Formula & Space group & System & Method & Remark & Result \\
\hline
inverse perovskite barium lithium fluoride & - & strained +1.5% in shear between [110] and [001] & PBEsol & without LO-TO splitting & highest zone-center phonon frequency 399 cm⁻¹ \\
monoclinic GeSi$_5$C$_5$Sn & Cm & - & PBEsol & - & lattice constant a 12.27 Å; lattice constant b 3.228 Å; lattice constant c 7.899 Å; density 4.306 g/cm³; mean distance to the nearest neighbour 1.959 Å; β of the conventional cell 105.1 ° \\